DFT results

Formula, Space group, Theory, Computed band-gap energy [eV]
Cd2ZnBe7Te10, Pmm2, HSE06 hybrid DFT, 2.33
PbAl2Te4, I422, HSE06 hybrid DFT, 1.45